First-principles data

Crystal	Space group	System	Functional	Remark	Result
GaN (gallium nitride)	-	W-on-Ga substitution, charge +1, 2 unpaired electrons, no free-carrier scattering, 1e20 defects/cm³	r2SCAN + T-matrix and Boltzmann transport	this method missed its lab check on dopants that give free carriers; the defect's scattering is probably a little low; leaves out scattering by the defect's spin or reorientation	mean phonon relaxation rate due to defect scattering at 1 THz 0.24 ns⁻¹; mean phonon relaxation rate due to defect scattering at 1.5 THz 1.9 ns⁻¹; mean phonon relaxation rate due to defect scattering at 2 THz 16 ns⁻¹; mean phonon relaxation rate due to defect scattering at 3 THz 160 ns⁻¹; mean phonon relaxation rate due to defect scattering at 4 THz 58 ns⁻¹; mean phonon relaxation rate due to defect scattering at 6 THz 42 ns⁻¹
4H-SiC	P63mc	Pd on Si's site, 4H polytype, hexagonal (h) Si site, charge +2, no free-carrier scattering, 1e20 defects/cm³	HSE06 (partly with r2SCAN force constants) + T-matrix and Boltzmann transport	the same calculation in r2SCAN missed its lab check on dopants that give free carriers; the defect's scattering is probably a little low; from a small supercell, whose images affect the defect strongly	mean phonon relaxation rate due to defect scattering at 2 THz 1.1 ns⁻¹; mean phonon relaxation rate due to defect scattering at 3 THz 14 ns⁻¹; mean phonon relaxation rate due to defect scattering at 4 THz 450 ns⁻¹; mean phonon relaxation rate due to defect scattering at 6 THz 78 ns⁻¹; mean phonon relaxation rate due to defect scattering at 8 THz 72 ns⁻¹; mean phonon relaxation rate due to defect scattering at 12 THz 100 ns⁻¹